Compound  Symmetry  Case  Functional  Result
Cs2NaMnH6  No. 164  neutral sodium vacancy, pure-element reservoirs, 60-atom supercell  PET-OMat-S (machine-learned potential)  formation energy 0.68 eV
GaNbO4  No. 109  -  GGA-PBEsol  hole mass (harmonic mean over directions) 1.927 m_e; shear modulus (Hill average) 85.96 GPa; Young's modulus (Hill average) 227.2 GPa; elastic constant C11 404.9 GPa; elastic constant C12 48.42 GPa
CaMg6VO8  P4/mmm  neutral Mg vacancy (site 1 of 3), 32-atom cell  GGA-PBEsol  net spin moment of the cell 4 μB; largest spin moment on one atom 1.594 μB
Cu3SiTe4  No. 121  neutral tellurium vacancy, pure-element reservoirs, 32-atom supercell  GGA-PBEsol  formation energy 2.40 eV
La3Sn4Bi  I4/mcm  Pb substituting for Sn, 1 in 16  HSE  density of states within about 0.4 eV of the Fermi level 0.461 states/eV per atom
ScIrNiIn  No. 216  neutral scandium on the iridium site, 32 atoms per supercell  r²SCAN  density of states within about 0.4 eV of the Fermi level 0.598 states/eV per atom
YAsS4  P-1  sheet, 1 layer  PET-OMAD-S+D3(BJ) (machine-learned potential)  cleavage energy 0.46 J/m2
W3Pd  No. 223  -  GGA-PBEsol  bulk modulus 300 GPa
Ti2Co  No. 227  -  HSE  formation energy -0.08 eV/atom
Hf5Si3  P63/mcm  Zr substituting for Hf (15-fold site), 5% Zr  r²SCAN  density of states within about 0.4 eV of the Fermi level 0.450 states/eV per atom
Mg2Ag5Cu  No. 55  zinc atom occupying a magnesium lattice site, substituted fraction x = 1/8  HSE  substitution energy 0.40 eV
Hf4AlC3  No. 194  neutral hydrogen at an interstitial site, 48 atoms per supercell  r²SCAN  largest shift of a host atom 0.272 Å